The band of the skeletal bend at CH bonded to two C and Ru (mixed with the antisymmetric Ru-C stretch of CH bonded to two C and Ru; the higher in wavenumber of 2 such; one mode per cell) at the reacting site after the step Ru(chd)(CO)3 → Ru(chd)(CO)2* + CO (chd = 1,3-cyclohexadiene) on Q³ α-cristobalite SiO2(101) surface (4.9 SiOH nm⁻²) (simulation cell of 1.6 nm²) was studied in r2SCAN+rVV10 (remark: not checked against measurements; the product may have lower forms), where its out-of-plane IR intensity per cell equals 0.3 km/mol.